Calculations on N substituting for O in a TiN(001)/monoclinic HfO2(010)/TiN(001) stack carrying 3.7 extra O atoms per nm² (in monoclinic HfO2, 10.0 Å from the outermost electrode layer at interface 1, site with 3 Hf nearest neighbours, areal density 9.4×10¹³ cm⁻²) with LAK (remark: one site in one model) yield an equilibrium defect charge state at the electrode's Fermi level of -1 e, a Bader electron transfer from the defect to the electrode of -0.45 and a Bader effective charge of the N atom (negative = electrons gained) of -1.72 e.